When an O atom (bonded to 3 Ga; 3.87 Å from the defect) at an O vacancy (charge 0; the missing O was bonded to 2 In and 1 Ga; nearest metals In at 1.7 Å, In at 1.8 Å, Ga at 2.2 Å, Ga at 2.9 Å and In at 3.4 Å) in InGaZnO4 in a low-density amorphous state at 5.24 g/cm³ is calculated with HSE06 on r2SCAN geometries (remark: such values missed their lab check; a learned potential made the glass), the NQCC C_Q for ¹⁷O is 4.99 MHz.